Within r2SCAN, a Ga atom (bonded to 4 O; 3.88 Å from the defect) at interstitial H (charge -1; as H on metal; nearest metals Zn at 1.7 Å, Zn at 1.7 Å, Ga at 2.8 Å, Zn at 3.4 Å and Ga at 3.5 Å) in InGaZnO4 (amorphous) (remark: not checked against measurements; a learned potential made the glass; usually not the lowest form at this charge; includes a lasting rearrangement of the glass; without the cell's charged background, about 0.2 eV higher per unit of positive charge; with the core hole its sign may differ) is found to have an initial-state Ga 1s core-level binding energy shift relative to the Ga average in the defect-free film of -0.11 eV and an initial-state ΔBE(Ga 1s) vs. the same atom without the defect of 0.05 eV.